At the mBEEF level, the (100) surface of Hf2BN (Cmcm) (8.3 Å film) shows a work function of 3.91 eV.
At the LDA level, the (001) surface of RhAsP (P21/c) (5.5 Å film) shows a work function of 5.09 eV.
At the PBEsol level, the Pd₇Nb (100) surface (I4/mmm) (7.8 Å film) shows a work function of 4.94 eV.
At the MS-PBEl level, a neutral H interstitial in Ti2NbSi6 (C222) (36-atom cell, from the pure elements) (remark: doubtful: it includes the strain energy of another functional's geometry) shows a formation enthalpy of 0.32 eV.
At the PBEsol level, the Mo₃Ta₄ (0001) surface (R-3m) (19.6 Å film) shows a density of states within about 0.2 eV of the Fermi energy of 0.749 states/eV per atom.
At the r2SCAN+SOC level, substitutional Bi on the Si site (9-fold site) in RuScSi (P-62m) (1 in 9) shows a density of states within about 0.4 eV of the Fermi energy of 0.318 states/eV per atom.
At the PBEsol level, LiGaS₂ (lithium thiogallate) (I-42d) shows a m_e* of 0.33 m_e.
At the HISS level, the (100) surface of ZrAu2Al2 (P4/nmm) (4.1 Å film) (remark: doubtful: it includes the strain energy of another functional's geometry) shows a surface energy per unit area of 1.36 J/m2.
According to PBEsol+DMFT, AlCo₂Zr₂ (P4/mbm) has a calculated electronic band gap of 0.00 eV.
According to HSE06, substitutional Co on the Fe site in FeTiO₄ (I-4m2) (1 in 5) has a density of states within about 0.4 eV of the Fermi energy of 0.060 states/eV per atom, a spin polarisation near the Fermi level of 99.93 %, a total spin magnetic moment of the cell of 15 μB and a maximum local spin moment of 3.409 μB.
At the MACE-MPA-0 (machine-learned potential) level, Cu₂Ca₄S₅O (C2/m) (remark: doubtful: the cell and its end members may not have kept one structure) shows a mixing enthalpy with respect to Immm Ca₂CuO₃ and Immm Ca₂CuS₃ of 9.457 meV per atom.
At the HSE06 level, the RhMgRbCl₆ (11-20) surface (P312) (6.2 Å film) shows a valence band maximum below the vacuum level of 8.02 eV.
According to PBEsol+D3(BJ), a neutral vacancy on the Zn sublattice (site 2 of 3) in ordered Mg₀.₃₇₅Cd₀.₂₅Zn₀.₃₇₅O (P3m1) (48-atom cell, from the pure elements) (remark: doubtful: it includes the strain energy of another functional's geometry) has a formation enthalpy of 6.21 eV.
At the HSE06 level, Cu substituting for Si in HfNi2Si2 (I4/mmm) (1 in 10) shows a density of states within about 0.4 eV of the Fermi energy of 0.404 states/eV per atom.
According to rMS-RPBEl, Te substituting for S in ZrPS (C2/m) (1 in 10) (remark: doubtful: it includes the strain energy of another functional's geometry) has a substitution energy of 1.65 eV.
According to r2SCAN, the PtY₂Si (010) surface (Amm2) (4.0 Å film) has a surface energy per unit area of 1.35 J/m2.
According to HSE12s, Ba2MgAs2 (Cmc21) has a calculated smallest direct gap of 1.510 eV.
According to HSE06, Cr substituting for Ti in HfTi2N (Cmmm) (1 in 18) has a density of states within about 0.4 eV of the Fermi energy of 0.325 states/eV per atom.
According to r2SCAN+D3(BJ), a neutral vacancy on the S sublattice (site 1 of 10) in NbSn₃TiS₁₀ (P3m1) (45-atom cell, from the pure elements) has a formation enthalpy of 2.03 eV.
At the r2SCAN level, the (11-20) surface of Ti2InN (P63/mmc) (7.6 Å film) shows a density of states within about 0.2 eV of the Fermi energy of 0.608 states/eV per atom.
According to LDA, a sheet of SnZnS2 (P63mc) (3 layers) (remark: doubtful) has a work function of 3.62 eV.
At the LDA level, NiSc₂As (Amm2) (remark: doubtful: it includes the strain energy of another functional's geometry) shows a ΔH_f of -0.96 eV/atom.
At the MACE-MPA-0+D3(BJ) (machine-learned potential) level, AgPb2ClBr4 (C2/m) shows a frequency of the lowest Γ-point optical mode (negative values denote imaginary frequencies) of 27.12 cm-1.
At the BEEF-vdW level, substitutional Bi on the Pb site (next to 6 Te) in Sn₃Pb₃SeTe₅ (P2/m) (1 in 6) shows a substitution energy of 0.98 eV.